DFT results

regular Si atom (as a self-trapping site) near the interface of monoclinic HfO2(001) on amorphous SiO2, 0.6 Å into the amorphous SiO2 from interface 1, at a site bonded to 4 O by HISS (remark: one site in one model; a metastable level in HSE06; the carrier is trapped on other atoms nearby; involves a charge at which the stack's own anions bond to each other; the same calculation in HSE06 missed its lab check) → E(+2/+1) − Ev, m-HfO2 1.89 eV